DFT results

Within r2SCAN shifted to the HSE06 gap, LiMnSc4S8 (space group Cm) is found to have a principal refractive index at 589 nm (22° from a) of 2.43, a refractive index along the b axis at 589 nm of 2.60 and a refractive index (589 nm, 12° from c) of 2.88. trigonal IrPtSn₂ (space group P3̄m1, #164) was studied in r²SCAN, where its plasma frequency equals 7.04 eV, its √⟨v_F²⟩ equals 10.1 ×10⁵ m/s, its λ × ρ_0 equals 10.2 ×10⁻¹⁶ Ω m², its minimum plasma frequency equals 5.52 eV, its largest intraband plasma frequency equals 7.69 eV and its product of bulk resistivity and mean free path (ρ_0λ) along the optimal axis equals 8.77 ×10⁻¹⁶ Ω m².